Calculations on the band of the bend of OH bonded to Si (the highest in wavenumber of 3 such; 2 modes per cell) on amorphous Si2N2O with 1.7 NH2, 3.4 OH and 3.4 NH per nm² (1.2 nm² cell) with DFT-PBEsol (remark: not checked against measurements; one small patch, and a learned potential made the glass) yield an infrared intensity I<sub>⊥</sub> (per cell, field perpendicular to the surface plane) of 130 km/mol. Calculations on the B–vacancy complex (B<sub>Al</sub>–V<sub>Al</sub>) in aluminum nitride (charge -2, spin 1/2, about C1 symmetry, nucleus: Al with 4 N at 1.87 to 1.95 Å, 1.95 Å from the atom with the most spin) with r²SCAN on HSE06 geometries yield a ²⁷Al quadrupolar coupling constant of 5.73 MHz and a Voronoi spin population of the atom of 0.000 electrons.